Simulation summary

F-terminated m-HfO2(-111) (18.3 F nm⁻²), surface Hf atom (bonded to 3 O and 4 F, and to F of the adsorbate; 2.0 Å below the adsorbate-free surface's top heavy atom) beside reacted SF4 (split into F3S (with no bond to the surface) and F (on Hf)), coverage 0.76 per nm² | HSE06 ΔSCF on r2SCAN+rVV10 geometries (remark: its lab check passed, but had no case like this; the surface is metastable, as it has a lower form; its calibration, in a metal, may not carry over; other products may be lower; less sure for a transition metal in a compound) | Hf 4f7/2 core-level binding energy (CLBE, from the surface's pre-adsorption vacuum level, aligned to one measured peak): 24.98 eV
(101) surface of α-cristobalite SiO2 with NH2 at a coverage of 4.9 nm⁻², Hf atom (bonded to 4 Cl, and to N and O of the surface) of intact adsorbed HfCl4, coverage 0.61 per nm² | HSE06 ΔSCF on r2SCAN+rVV10 geometries (remark: its lab check passed, but had no case like this; one of several forms of this termination; the surface is metastable, as it has a lower form; its calibration, in a metal, may not carry over; less sure for a transition metal in a compound) | Hf 4f7/2 core-level binding energy (CLBE, from the surface's pre-adsorption vacuum level, aligned to one measured peak): 21.86 eV
hydroxylated hexagonal La2O3(0001) surface at a coverage of 10.0 OH nm⁻², Hf atom (in C6H17HfN2O; bonded to 2 N and O, and to 3 O of the surface) of the adsorbed product of the step O-Hf(NEtMe)3* + H2O → O-Hf(NEtMe)2(OH)* + HNEtMe (earlier: Hf(NEtMe)4 binds at O-H and loses NEtMe as HNEtMe), coverage 0.83 per nm² | r2SCAN ΔSCF on r2SCAN+rVV10 geometries (remark: its lab check passed, but had no case like this; one of several forms of this termination; the surface is metastable, as it has a lower form; its calibration, in a metal, may not carry over; the product may have lower forms; a little less sure, as it converged slowly; less sure for a transition metal in a compound) | Hf 4f7/2 core-level binding energy (CLBE, from the surface's pre-adsorption vacuum level, aligned to one measured peak): 19.07 eV